Calculated properties

LiLaNb$_2$O$_7$ in I$\bar{4}$m2
functional: MACE-MPA-0 (machine-learned potential)
enthalpy of formation: -2.91 eV atom⁻¹

TlInTe$_5$ in C2
functional: r²SCAN+D3(BJ)
remark: doubtful: it includes the strain energy of another functional's geometry
E − E(I$\bar{4}$ order, 100% unlike pairs): -0.523 meV per atom

Cr$_2$CN in R$\bar{3}$m, spins ferromagnetic
functional: LDA
cell volume per atom: 8.1 Å³ per atom

Mg$_2$ZnCl$_6$ in C2/m, +1% biaxial strain in the (001) plane
functional: PBE+D3(BJ)
cell length a: 6.283 Å
cell length b: 10.88 Å
lattice parameter c: 6.175 Å
calculated density: 2.731 g cm⁻³
mean nearest-neighbor separation: 2.489 Å
minimum first-shell coordination distance d$_{min}$ of Cl: 2.482 Å